- isolated Ti impurity in HfO₂ at Δμ(O) = −2.8 eV: our DFT code (r2SCAN, Freysoldt) structural relaxation energy associated with the first electron 0.785 eV, first-electron optical trap depth 2.00 eV, EB 0.000 eV
- fourfold F beside Ga in Y2O3 at Δμ(O) = −3 eV: VASP (PBEsol, Makov-Payne) structural relaxation energy associated with the first electron 1.35 eV, first-electron optical trap depth 2.06 eV, U_eff -0.463 eV